Simulation summary

zinc-blende aluminium arsenide, -1% biaxial strain in the (111) plane by DD-r2SCANH => calculated band gap 2.22 eV; vs expt.: unstrained AlAs (F-43m): band gap = 2.16 eV (298 K)
ordered Sc₀.₅Ga₀.₅N (R3̄m, rhombohedral), at 2.5 GPa by M05-2X => calculated band gap 5.57 eV